DFT results

[LAK on r²SCAN geometries] low-density a-InGaZnO4 (ρ = 5.24 g/cm³), O atom (bonded to 1 In and 2 Ga; 3.44 Å from the defect) at an O vacancy (charge 0; the missing O was bonded to 2 Ga and 1 Zn; nearest metals Zn at 1.5 Å, Ga at 1.5 Å, Ga at 2.6 Å, In at 3.3 Å and In at 3.8 Å) (remark: such values missed their lab check; a learned potential made the glass; includes a lasting rearrangement of the glass): ¹⁷O QCC (C_Q) = 2.85 MHz
[HSE06 on r²SCAN geometries] indium zinc oxide (amorphous, 1 In per 3 Zn), O atom (bonded to 4 Zn; 2.84 Å from the defect) at an O vacancy holding two H (charge 0; as two H on metals; the missing O was bonded to 1 In and 3 Zn; nearest metals Zn at 1.9 Å, Zn at 2.1 Å, Zn at 2.2 Å, In at 2.3 Å and Zn at 3.0 Å) (remark: such values missed their lab check; a learned potential made the glass): ¹⁷O QCC (C_Q) = 2.25 MHz
[r²SCAN with semicore states] non-crystalline Ga2O3, O atom (bonded to 3 Ga at 1.81 to 2.06 Å), defect-free, quenched sample 1 (remark: such values missed their lab check; a learned potential made the glass): ¹⁷O QCC (C_Q) = 5.46 MHz
[LAK on r²SCAN geometries] In-Ga-Zn oxide (amorphous, 3:1:1 metal atomic ratio), O atom (bonded to 3 In; 3.66 Å from the defect) at interstitial H (charge -1; as H on metal; nearest metals In at 1.8 Å, In at 2.2 Å, Ga at 2.6 Å, In at 2.8 Å and In at 3.4 Å) (remark: such values missed their lab check; a learned potential made the glass; usually not the lowest form at this charge; includes a lasting rearrangement of the glass): ¹⁷O QCC (C_Q) = 4.21 MHz